Compound & System & Method & Remark & Result \\
\hline
Zn-site-doped ZnO (P63mc, [Mo]/([Mo]+[Zn]) = 2.78%, N_Mo = 1.2×10²¹ cm⁻³) & without spin-orbit coupling, r2SCAN cell size and shape kept as before doping, periodically spaced neutral dopants, local point group 3m & HSE06 on r2SCAN geometries & not checked against measurements & calculated mean energy of the majority-spin Mo d level in the gap (above the valence band edge) 0.97 eV; calculated bottom of the majority-spin Mo d level in the gap (above the valence band edge) 0.95 eV; calculated top of the majority-spin Mo d level in the gap (above the valence band edge) 0.990 eV; filling of the majority-spin Mo d level in the gap 100 %; share on Mo of the majority-spin Mo d level in the gap 68 % \\
anatase (titanium(IV) oxide) & Ti-site Al (AlTi), charge 0, spin 1/2, about Cs symmetry, nucleus: O with 1 Al at 1.94 Å and 2 Ti at 2.07 to 2.28 Å, with the most spin & HSE06 hybrid DFT & a lower, rearranged state exists & isotropic ¹⁷O hyperfine coupling a -50.7 MHz; axial ¹⁷O hyperfine coupling b (A∥ = a + 2b) -129 MHz; quadrupole coupling eQVzz/h of ¹⁷O -14.4 MHz; field-gradient asymmetry η 0.21; net spin on the atom (in its Voronoi cell) 0.879 electrons; net s spin on the atom (in its PAW sphere) 0.013 electrons \\
reaction RuHCl$_{2}$(g) → RuHCl(g) + Cl(g) & - & CCSD(T)//ωB97X-D3(BJ) & not checked against measurements; a ground state's spin is unsure & bond dissociation energy at 0 K 3.82 eV \\
amorphous InGaZnO$_{4}$ & Zn atom (bonded to 4 O; 3.78 Å from the defect) at an O vacancy (charge +2; the missing O was bonded to 1 Ga and 3 Zn; nearest metals Zn at 2.1 Å, Zn at 2.6 Å, Zn at 2.7 Å, Ga at 2.9 Å and In at 3.5 Å) & LAK on r2SCAN geometries & such values missed their lab check; a learned potential made the glass & quadrupole coupling C_Q of ⁶⁷Zn 31.1 MHz \\